Computed values

Na5PaS5 in C2/m, at 300 K; r2SCAN meta-GGA; frequency below which heat is carried in 100 nm grains (50%) 60 cm-1; frequency below which heat is carried in 100 nm grains (90%) 175 cm-1
CaY2O4 in Pnma, at 300 K; r2SCAN meta-GGA; frequency below which heat is carried in 100 nm grains (50%) 99 cm-1; frequency below which heat is carried in 100 nm grains (90%) 263 cm-1
AlBiO6Te in P-31c, absolute temperature 600 K; r2SCAN meta-GGA; frequency below which heat is carried in 100 nm grains (50%) 93 cm-1; frequency below which heat is carried in 100 nm grains (90%) 405 cm-1
CrPS3Te in C2/m, absolute temperature 600 K; r2SCAN+rVV10; frequency below which heat is carried in 100 nm grains (50%) 43 cm-1; frequency below which heat is carried in 100 nm grains (90%) 102 cm-1
CsPt2Se3 in R-3m, absolute temperature 300 K; r2SCAN+rVV10; frequency below which heat is carried in 100 nm grains (50%) 55 cm-1; frequency below which heat is carried in 100 nm grains (90%) 148 cm-1
CuNiAuO4 in Imma, at 600 K; r2SCAN+U; frequency below which heat is carried in 100 nm grains (50%) 64 cm-1; frequency below which heat is carried in 100 nm grains (90%) 232 cm-1
Ga2MnS3Se in P1, absolute temperature 300 K; r2SCAN meta-GGA; frequency below which heat is carried in 100 nm grains (50%) 54 cm-1; frequency below which heat is carried in 100 nm grains (90%) 97 cm-1
Cu3F7Na in C2/c, absolute temperature 300 K; r2SCAN meta-GGA; frequency below which heat is carried in 100 nm grains (50%) 60 cm-1; frequency below which heat is carried in 100 nm grains (90%) 348 cm-1